DFT results

Crystal  Symmetry  Method  Result
Pt4AlGa3Ge4  P-43m  PET-MAD-S 1.6 (machine-learned potential)  shear modulus (Hill average) 20.56 GPa; Young's modulus (Hill average) 58.18 GPa; highest zone-centre vibration of the computed cell 274.6 cm⁻¹; energy of mixing from PtAlGe and PtGaGe in the F-43m structure 0.240 meV/atom; Poisson's ratio (Hill average) 0.415; longitudinal speed of sound in a polycrystal 3.697 km/s
CsRbLi2Zn2S4  C2, monoclinic  PET-OMat-S (machine-learned potential)  shear modulus (Hill average) 10.51 GPa; Young's modulus (Hill average) 28.48 GPa; highest zone-centre vibration of the computed cell 331.3 cm⁻¹; Poisson's ratio (Hill average) 0.354; longitudinal speed of sound in a polycrystal 3.665 km/s; transverse speed of sound in a polycrystal 1.741 km/s
W2MoC3  Cm  PET-OMat-S (machine-learned potential)  shear modulus (Hill average) 253.3 GPa; Young's modulus (Hill average) 617.6 GPa; Poisson's ratio (Hill average) 0.219; longitudinal speed of sound in a polycrystal 7.319 km/s; transverse speed of sound in a polycrystal 4.390 km/s; elastic Debye temperature 659.9 K
CaYIr4  F-43m, cubic  PET-OMat-S (machine-learned potential)  shear modulus (Hill average) 69.67 GPa; Young's modulus (Hill average) 184.9 GPa; elastic constant C11 254.1 GPa; elastic constant C12 140.6 GPa; elastic constant C44 79.87 GPa; Poisson's ratio (Hill average) 0.327
MgCdZnSe2S  P1, triclinic  SevenNet-l3i5 (machine-learned potential)  shear modulus (Hill average) 16.49 GPa; Young's modulus (Hill average) 44.55 GPa; highest zone-centre vibration of the computed cell 320.4 cm⁻¹; energy of mixing from MgCdZnSe3 and MgCdZnS3 in the Cm structure 0.656 meV/atom; Poisson's ratio (Hill average) 0.350; longitudinal speed of sound in a polycrystal 4.103 km/s
Li2LuBiTe4  P2/m  PET-OMAD-S (machine-learned potential)  shear modulus (Hill average) 16.79 GPa; Young's modulus (Hill average) 42.34 GPa; Poisson's ratio (Hill average) 0.261; longitudinal speed of sound in a polycrystal 2.758 km/s; transverse speed of sound in a polycrystal 1.570 km/s; elastic Debye temperature 171.8 K
SrNiRuSiGe  C2221  PET-OMat-S (machine-learned potential)  shear modulus (Hill average) 53.37 GPa; Young's modulus (Hill average) 130.2 GPa; highest zone-centre vibration of the computed cell 402.3 cm⁻¹; energy of mixing from SrNiRuGe2 and SrNiRuSi2 in the I-4m2 structure -1.752 meV/atom; Poisson's ratio (Hill average) 0.220; longitudinal speed of sound in a polycrystal 4.838 km/s
Hg5SSe3Te  Imm2, orthorhombic  DFT-PBEsol  shear modulus (Hill average) 13.61 GPa; Young's modulus (Hill average) 37.47 GPa; Poisson's ratio (Hill average) 0.377; longitudinal speed of sound in a polycrystal 2.941 km/s; transverse speed of sound in a polycrystal 1.307 km/s; elastic Debye temperature 142.6 K
Ta5Nb  Cmmm  PET-OMat-S (machine-learned potential)  shear modulus (Hill average) 30.75 GPa; Young's modulus (Hill average) 87.39 GPa; Poisson's ratio (Hill average) 0.421; longitudinal speed of sound in a polycrystal 3.857 km/s; transverse speed of sound in a polycrystal 1.426 km/s; elastic Debye temperature 183.1 K
Ag4Br3I  I-42m, tetragonal  PET-OMat-S (machine-learned potential)  shear modulus (Hill average) 5.11 GPa; Young's modulus (Hill average) 14.43 GPa; elastic constant C11 30.88 GPa; elastic constant C12 25.64 GPa; elastic constant C13 25.86 GPa; elastic constant C33 30.86 GPa
CdAlSbTe  R3m, rhombohedral  DFT (r2SCAN)  shear modulus (Hill average) 22.48 GPa; Young's modulus (Hill average) 58.27 GPa; elastic constant C11 80.30 GPa; elastic constant C12 31.10 GPa; elastic constant C13 28.33 GPa
RbLiO2  P6_3/mmc, hexagonal  SevenNet-0 (machine-learned potential)  shear modulus (Hill average) 25.42 GPa; Young's modulus (Hill average) 66.53 GPa; elastic constant C11 89.94 GPa; elastic constant C12 41.96 GPa; elastic constant C13 30.81 GPa; elastic constant C33 140.2 GPa